At the DFT-PBEsol level, BeSnZnSe<sub>3</sub> (No. 156) shows a hole mass (harmonic mean over directions) of 0.408 m_e.

At the DFT-r2SCAN level, W6Mo3Cr3C7N5 (P1) (+0.5% biaxial strain in the (001) plane) shows a lattice constant a of 4.949 Å, a lattice constant b of 4.949 Å, a lattice constant c of 11.13 Å, a density of 11.96 g/cm³, a mean distance to the nearest neighbour of 2.117 Å and a shortest distance from W to its first shell of neighbours of 2.138 Å.

At the DFT-HSE06 level, AgHg2GaTe4 (I-42m) shows a volume of 33.1 Å³ per atom.

At the SOGGA level, O (P42/mnm) (at 6 GPa) shows a largest spin moment on one atom of 0.805 μB.

According to DFT (LDA), LiIr<sub>2</sub>AgO<sub>6</sub> (No. 146) has a density of states within about 0.2 eV of the Fermi level of 0.624 states/eV per atom.

At the PET-OMAD-S (machine-learned potential) level, Ca2LaAgSe4 (Cmmm) shows a volume of 25.4 Å³ per atom.

At the DFT-PBEsol level, HfSn3S7Se (R3m) shows an energy of formation of -0.66 eV per atom.

According to HSE06+SOC, Li2PbMnCl6 (P-1) (spins parallel) has a calculated band gap of 3.74 eV.